DFT results

## Mo (#229), jump of one solute Zn atom into a neighboring Mo vacancy, migration path of 2.73 Å, initial-to-final site vector (0.5, 0.5, 0.5) in crystal coordinates
LAK + a wind-force scattering model results
remark: the same calculation in r2SCAN missed its lab check; the calculated sign isn't robust; its sign is often wrong in transition metals
wind effective charge–resistivity product K for current along the hop direction (negative if the atom is pushed with the electrons): 6 μΩ cm